DFT results

| compound | symmetry | case | method | work function [eV] |
|---|---|---|---|---|
| ScPt₂Zn₂Ga₂ intermetallic | R3̄m | (0001) surface plane, thickness t = 6.9 Å | DFT (r2SCAN) | 4.21 |